Calculated properties

Task: estimate the r2SCAN-D4/SMD//B3LYP-D4 with no outer waters result for the aqueous conversion of [Ni(NH3)3(H2O)3]³⁺ (octahedral, doublet) to [Ni(NH3)3(H2O)3]³⁺ (octahedral, quartet) (remark: not checked against measurements).
Answer: standard Gibbs energy change at 25 °C 109.0 kJ mol⁻¹

Task: estimate the r2SCAN-D4/SMD//B3LYP-D4 with no outer waters result for the aqueous conversion of [Ru(C2H7NO)2(H2O)2]²⁺ (octahedral, singlet, ligand bound by 2 alcohol OH and 2 amine N, protonated at coordinated alcohol O ×2) to [Ru(C2H7NO)2(H2O)4]²⁺ (octahedral, singlet, ligand bound by 2 amine N, protonated at alcohol O ×2) (balanced by liquid water; ligand, in any protonation state: ethanolamine) (remark: not checked against measurements).
Answer: standard Gibbs energy change at 25 °C 38.8 kJ mol⁻¹

Q: What does ωB97M-V/SMD//B3LYP-D4 with no outer waters give for the aqueous conversion of [NbO(H2PO4)2(OH)(H2O)2] (distorted octahedral, singlet, ligand bound by 2 phosphoryl O, protonated at phosphoryl O ×4) to [NbO(H2PO4)(H3PO4)(OH)2(H2O)] (octahedral, singlet, ligand bound by 2 phosphoryl O, protonated at phosphoryl O ×5) (balanced by liquid water; ligand, in any protonation state: phosphate) (remark: not checked against measurements)?
A: The standard Gibbs energy change at 25 °C is 3.8 kJ mol⁻¹.

Task: estimate the ωB97M-V/SMD//B3LYP-D4 with no outer waters result for the aqueous conversion of [Ti(C3H2O4)(H2O)4]⁺ (octahedral, doublet, ligand bound by 2 carboxyl O) to [Ti(C3H3O4)(OH)(H2O)4]⁺ (octahedral, doublet, ligand bound by 1 carboxyl O, protonated at carboxyl O) (balanced by liquid water; ligand, in any protonation state: malonate) (remark: not checked against measurements).
Answer: standard Gibbs energy change at 25 °C 14.1 kJ mol⁻¹

Q: What does LC-ωPBE-D3(BJ)/SMD//B3LYP-D4 with no outer waters give for the aqueous conversion of [TeF3(OH)] (seesaw, singlet) to [TeF3(OH)(H2O)2] (pentagonal pyramidal, singlet) (balanced by liquid water) (remark: not checked against measurements)?
A: The standard Gibbs energy change at 25 °C is 31.2 kJ mol⁻¹.

Q: What does r2SCAN-D4/SMD//B3LYP-D4 with no outer waters give for the aqueous conversion of [Pb(SO4)2(H2O)3]²⁻ (roughly square pyramidal, singlet, ligand bound by 2 sulfuryl O) to [Pb(SO4)2(H2O)2]²⁻ (seesaw, singlet, ligand bound by 2 sulfuryl O) (balanced by liquid water; ligand, in any protonation state: sulfate) (remark: not checked against measurements)?
A: The standard Gibbs energy change at 25 °C is -13.0 kJ mol⁻¹.